## RbNa2Mn3P3 (P4/nmm)
r2SCAN results
heat of formation: -0.67 eV/atom

## TcCo3P2 (Pmc21)
r2SCAN+rVV10 results
heat of formation: -0.49 eV/atom

## CaCu<sub>5</sub> (P6/mmm)
r2SCAN results
heat of formation: -0.12 eV/atom

## PdPtRh<sub>2</sub>Te<sub>4</sub> (P-3m1)
r2SCAN+rVV10 results
heat of formation: -0.32 eV/atom

## Sc2ZnGa (I4/mmm)
r2SCAN results
heat of formation: -0.55 eV/atom

## ordered Sn<sub>0.5</sub>Si<sub>0.5</sub>P (R3m)
r2SCAN results
heat of formation: 0.03 eV/atom

## ThGeN<sub>3</sub> (P2<sub>1</sub>/c)
r2SCAN results
heat of formation: -0.77 eV/atom

## Ag5Pb2O6 (P-1)
r2SCAN results
heat of formation: -0.51 eV/atom

## RaBa<sub>2</sub>Sb<sub>2</sub> (P-3m1)
r2SCAN+rVV10 results
heat of formation: -1.24 eV/atom

## GdPtSi (P6<sub>3</sub>/mmc)
PBE results
heat of formation: -1.13 eV/atom

## PtTeCl2 (C2/m)
rev-vdW-DF2 results
heat of formation: -0.50 eV/atom

## Ta3Re (Pm-3n)
r2SCAN results
heat of formation: -0.23 eV/atom

## LiSr<sub>4</sub>AsSe<sub>3</sub> (P3m1)
r2SCAN results
heat of formation: -1.96 eV/atom

## LuAuTe2 (P3m1)
r2SCAN+rVV10 results
heat of formation: -0.86 eV/atom

## BeCrF<sub>6</sub> (C2)
r2SCAN+U results
heat of formation: -2.92 eV/atom

## CuAlSnSe<sub>4</sub> (I-4)
r2SCAN+rVV10 results
heat of formation: -0.60 eV/atom